* bare (111)-oriented rhodium surface, ordered monolayer of the phosphonic acid C7H9O3P (R-PO(OH)2 → RPO3H* + ½ H2, R = benzyl): r2SCAN+rVV10 on rev-vdW-DF2 geometries (remark: not checked against measurements; a small difference, which magnifies errors) reaction energy per added molecule (on going from 3.22 to 4.02 per nm², negative if favourable) -2.1 eV, reaction energy per added molecule (on going from 4.02 to 4.60 per nm², negative if favourable) -1.3 eV
* bare (111)-oriented gold surface, ordered monolayer of the thiol C6H5F9S (R-SH → RS* + ½ H2, R = 1H,1H,2H,2H-perfluorohexyl): BEEF-vdW on rev-vdW-DF2 geometries (remark: not checked against measurements; without the metal adatoms that real thiolates bind; without the herringbone reconstruction; a small difference, which magnifies errors) reaction energy per added molecule (on going from 2.29 to 2.75 per nm², negative if favourable) -0.4 eV, reaction energy per added molecule (on going from 2.75 to 3.43 per nm², negative if favourable) -0.9 eV
* bare rutile TiO2(110), ordered monolayer of the carboxylic acid C11H5F17O2 (R-COOH → RCOO* + H*, R = 1H,1H,2H,2H-perfluorodecyl, H* on a surface anion): r2SCAN+rVV10 on rev-vdW-DF2 geometries (remark: not checked against measurements; sensitive to the slab's thickness; a small difference, which magnifies errors; at one density or more, protons moved, so the layer isn't quite the equation's product) reaction energy per added molecule (on going from 2.61 to 3.49 per nm², negative if favourable) -1.6 eV
* pristine (-111) facet of monoclinic-phase HfO2, ordered monolayer of the thiol C6HF5S (R-SH → RS* + H*, R = pentafluorophenyl, H* on a surface anion): rev-vdW-DF2 (remark: not checked against measurements; a small difference, which magnifies errors; at one density or more, protons moved, so the layer isn't quite the equation's product) reaction energy per added molecule (on going from 2.29 to 3.44 per nm², negative if favourable) -0.8 eV
* pristine (10-10) surface of wurtzite ZnO, ordered monolayer of the carboxylic acid C12H25NO2 (R-COOH → RCOO* + H*, R = 11-aminoundecyl, H* on a surface anion): BEEF-vdW on rev-vdW-DF2 geometries (remark: not checked against measurements; a small difference, which magnifies errors) reaction energy per added molecule (on going from 2.98 to 3.98 per nm², negative if favourable) -1.0 eV, reaction energy per added molecule (on going from 3.98 to 4.47 per nm², negative if favourable) -4.1 eV
* fully OH-capped 4H-SiC(0001) surface, one OH per topmost Si, ordered monolayer of the aminosilane C15H35NSi (O-H* + R-SiMe2(NMe2) → O-SiMe2R* + HNMe2, R = undecyl): optB88-vdW on rev-vdW-DF2 geometries (remark: not checked against measurements; on the hexagonally stacked one of this polytype's two terraces; a small difference, which magnifies errors; at one density or more, the reference surface relaxed to a lower form) reaction energy per added molecule (on going from 2.44 to 3.05 per nm², negative if favourable) -1.3 eV
* bare (110) surface of NiAl, ordered monolayer of the thiol C6H5F9S (R-SH → RS* + ½ H2, R = 1H,1H,2H,2H-perfluorohexyl): rev-vdW-DF2 (remark: not checked against measurements; a small difference, which magnifies errors) reaction energy per added molecule (on going from 2.47 to 2.89 per nm², negative if favourable) -1.7 eV, reaction energy per added molecule (on going from 2.89 to 3.46 per nm², negative if favourable) -1.7 eV
* adsorbate-free rutile-type GeO2(110), ordered monolayer of the alcohol C18H38O (R-OH → RO* + H*, R = octadecyl, H* on a surface anion): optB88-vdW on rev-vdW-DF2 geometries (remark: not checked against measurements; sensitive to the slab's thickness; a small difference, which magnifies errors; at one density or more, protons moved, so the layer isn't quite the equation's product) reaction energy per added molecule (on going from 2.80 to 3.74 per nm², negative if favourable) -3.5 eV, reaction energy per added molecule (on going from 3.74 to 4.20 per nm², negative if favourable) -1.9 eV
* bare Cu(111), ordered monolayer of the alcohol C10H5F17O (R-OH → RO* + ½ H2, R = 1H,1H,2H,2H-perfluorodecyl): rev-vdW-DF2 (remark: not checked against measurements; a small difference, which magnifies errors) reaction energy per added molecule (on going from 2.60 to 3.04 per nm², negative if favourable) -1.5 eV, reaction energy per added molecule (on going from 3.04 to 3.64 per nm², negative if favourable) -0.6 eV
* Ta-terminated (0001) face of θ-TaN, ordered monolayer of the thiol C8H18S (R-SH → RS* + ½ H2, R = octyl): r2SCAN+rVV10 on rev-vdW-DF2 geometries (remark: not checked against measurements; the uncoated surface has a lower, rebuilt form; a small difference, which magnifies errors) reaction energy per added molecule (on going from 3.84 to 4.48 per nm², negative if favourable) -4.1 eV, reaction energy per added molecule (on going from 4.48 to 5.38 per nm², negative if favourable) -1.7 eV
* bare Mo(110), ordered monolayer of the alcohol C4H10O (R-OH → RO* + ½ H2, R = butyl): r2SCAN+rVV10 on rev-vdW-DF2 geometries (remark: not checked against measurements; a small difference, which magnifies errors) reaction energy per added molecule (on going from 3.58 to 4.09 per nm², negative if favourable) -1.7 eV, reaction energy per added molecule (on going from 4.09 to 4.77 per nm², negative if favourable) -1.5 eV
* bare (111)-oriented aluminum surface, ordered monolayer of the thiol C10H5F17S (R-SH → RS* + ½ H2, R = 1H,1H,2H,2H-perfluorodecyl): BEEF-vdW on rev-vdW-DF2 geometries (remark: not checked against measurements; a thicker slab binds a little more weakly; a small difference, which magnifies errors) reaction energy per added molecule (on going from 2.42 to 2.90 per nm², negative if favourable) -0.9 eV, reaction energy per added molecule (on going from 2.90 to 3.63 per nm², negative if favourable) -2.5 eV